DFT results

[PBEsol] tetragonal Co1 Ni2 Pt1 W2 [No. 99]: density of states within about 0.2 eV of the Fermi level = 1.067 states/eV per atom, spin polarisation near the Fermi level = -23.53 %, largest spin moment on one atom = 0.968 μB, orbital moment of the most magnetic element = 0.040 μB, shear modulus (Hill average) = 106.3 GPa, Young's modulus (Hill average) = 282.5 GPa
[WC] CuInSn [P4mm], at 2 GPa: density of states within about 0.2 eV of the Fermi level = 0.405 states/eV per atom